First-principles data

1. reaction CH₃C(O)CHC(CH₂)O* + O* → CH₂C(O)CHC(CH₂)O* + OH* on the Ru(101̄1) surface: RPBE//rev-vdW-DF2 activation energy relative to the separately adsorbed reactants 1.28 eV
2. pair of neutral Cr and Zn atoms in vacuum, for the lowest-energy unrestricted determinant found: scalar-relativistic LDA (remark: unlike r2SCAN's) excess of α over β electrons at an interatomic distance of 1.3 Å 2, excess of α over β electrons at an interatomic distance of 1.4 Å 4